DFT results

Task: estimate the transition-state theory on rev-vdW-DF2//r²SCAN+rVV10 result for the reaction Ru(EtCp)(dmpd) → C14H19Ru* + H* (by C-H scission; Ru(EtCp)(dmpd) = (2,4-dimethylpentadienyl)(ethylcyclopentadienyl)ruthenium) at a full inhibitor layer of acetylacetone (enol) (bound by Hacac → C5H7O2* + ½ H2; 2.5 per nm²) on clean Ru(0001) (lateral cell area 1.57 nm², under 10 Pa of gas) (remark: not checked against measurements; the inhibitors move aside, over an unknown barrier; with estimated vibrations).
Answer: kB T² d ln k/dT for the reaction from the adsorbed state at 250 °C 1.42 eV, log10 of the forward rate constant from the adsorbed state (s⁻¹) at 250 °C 0.3, log10 of the reverse rate constant in s⁻¹ at 250 °C 9.7 and log10 of the reactive uptake coefficient at 250 °C -11.4

Task: estimate the transition-state theory on r²SCAN+rVV10 result for the reaction W(CO)6 → W(CO)5* + CO on amorphous SiO₂ with 4.1 OH/nm² (lateral cell area 1.45 nm², under 10 Pa of gas) (remark: this method missed its lab check on sticking probabilities; one patch of a glass that a learned potential made; the slab has a lower form).
Answer: kB T² d ln k/dT for the reaction from the adsorbed state at 250 °C 1.33 eV, log10 A (s⁻¹), reaction from the adsorbed state, 250 °C 13.2, log10 of the forward rate constant from the adsorbed state (s⁻¹) at 250 °C 0.4, log10 of the reverse rate constant in s⁻¹ at 250 °C 8.8 and log10 of the reactive uptake coefficient at 250 °C -11.0

Task: estimate the transition-state theory on rev-vdW-DF2//r²SCAN+rVV10 result for the reaction [CH2O3S]H* + RuO4 → [CH2O3S]ORuO2(OH)* at a full inhibitor layer of methanesulfonic acid (bound by MeSO3H + NH2* → CH3SO3* + NH3; 3.4 per nm²), less one molecule per cell, on a-Si₃N₄ slab terminated by NH₂ (4.3 nm⁻²) and NH (4.3 nm⁻²) (lateral cell area 1.16 nm², under 10 Pa of gas) (remark: not checked against measurements; an unconfirmed saddle; its edge-sharing tetrahedra may be unusually reactive; one patch of a glass that a learned potential made; the slab has a lower form; with estimated vibrations).
Answer: kB T² d ln k/dT for the reaction from the adsorbed state at 250 °C 1.22 eV, log10 of the forward rate constant from the adsorbed state (s⁻¹) at 250 °C -0.2, log10 of the reverse rate constant in s⁻¹ at 250 °C -0.6 and log10 of the reactive uptake coefficient at 250 °C -11.3

Task: estimate the transition-state theory on ωB97M-V//r²SCAN+rVV10 result for the reaction [C4H4N]* + HfCp(NMe2)3 → NMe2* + [C4H4N]Hf(C5H5)(NMe2)2 (HfCp(NMe2)3 = (cyclopentadienyl)tris(dimethylamido)hafnium) at a full inhibitor layer of pyrrole (bound by pyrrole + OH* → C4H4N* + H2O; 3.3 per nm²), less one molecule per cell, on amorphous HfO₂ with 6.7 OH/nm² (lateral cell area 1.19 nm², under 10 Pa of gas) (remark: not checked against measurements; from a constrained structure, not a true saddle; one patch of a glass that a learned potential made; with estimated vibrations).
Answer: kB T² d ln k/dT for the reaction from the adsorbed state at 250 °C 1.08 eV, log10 of the forward rate constant from the adsorbed state (s⁻¹) at 250 °C 0.0, log10 of the reverse rate constant in s⁻¹ at 250 °C 3.2 and log10 of the reactive uptake coefficient at 250 °C -5.8

Task: estimate the transition-state theory on optB88-vdW//r²SCAN+rVV10 result for the reaction [C3H7O]* + Ru(EtCp)2 → EtCp* + [C3H7O]Ru(EtCp) (Ru(EtCp)2 = bis(ethylcyclopentadienyl)ruthenium) at a full inhibitor layer of isopropanol (bound by iPrOH → C3H7O* + ½ H2; 5.0 per nm²) on pristine TiN(100) (lateral cell area 1.78 nm², under 10 Pa of gas) (remark: not checked against measurements; from a constrained structure, not a true saddle; its electronic state is in doubt; with estimated vibrations).
Answer: kB T² d ln k/dT for the reaction from the adsorbed state at 250 °C 8.78 eV and log10 of the forward rate constant from the adsorbed state (s⁻¹) at 250 °C -71.1

Q: What does transition-state theory on optB88-vdW//r²SCAN+rVV10 give for the reaction Hf(OiPr)4 → C12H27HfO4* + H* (by C-H scission; Hf(OiPr)4 = tetraisopropoxohafnium) at a full inhibitor layer of butanethiol (bound by BuSH → C4H9* + S* + ½ H2; 2.7 per nm²) on clean W(110) (lateral cell area 1.48 nm², under 10 Pa of gas) (remark: not checked against measurements; an unconfirmed saddle; its electronic state is in doubt; with estimated vibrations)?
A: The kB T² d ln k/dT for the reaction from the adsorbed state at 250 °C is 1.15 eV and the log10 of the forward rate constant from the adsorbed state (s⁻¹) at 250 °C is -1.5.

Q: What does transition-state theory on r²SCAN+rVV10 give for the reaction C3H9OSi* + H2O → C3H10OSi + OH* at a full inhibitor layer of (dimethylamino)trimethylsilane (bound by SiMe3(NMe2) + H* → SiC3H9* + C2H7N; 3.4 per nm²) on amorphous TiO2 with 4.1 OH per nm² (1.46 nm² cell, gas at 10 Pa) (remark: this method missed its lab check on layers' densities and losses; one patch of a glass that a learned potential made)?
A: The kB T² d ln k/dT for the reaction from the adsorbed state at 250 °C is 0.61 eV, the log10 A (s⁻¹), reaction from the adsorbed state, 250 °C is 11.4, the log10 of the forward rate constant from the adsorbed state (s⁻¹) at 250 °C is 5.5, the log10 of the reverse rate constant in s⁻¹ at 250 °C is 12.6 and the log10 of the reactive uptake coefficient at 250 °C is -6.2.

Task: estimate the transition-state theory on optB88-vdW//r²SCAN+rVV10 result for the reaction CoCp2 → C10H9Co* + H* (by C-H scission; CoCp2 = bis(cyclopentadienyl)cobalt) at a full inhibitor layer of butanethiol (bound by BuSH → C4H9S* + ½ H2; 6.1 per nm²), less one molecule per cell, on clean Cu(111) (lateral cell area 1.48 nm², under 10 Pa of gas) (remark: not checked against measurements; with estimated vibrations).
Answer: kB T² d ln k/dT for the reaction from the adsorbed state at 250 °C 2.23 eV, log10 of the forward rate constant from the adsorbed state (s⁻¹) at 250 °C -10.3, log10 of the reverse rate constant in s⁻¹ at 250 °C 7.6 and log10 of the reactive uptake coefficient at 250 °C -21.1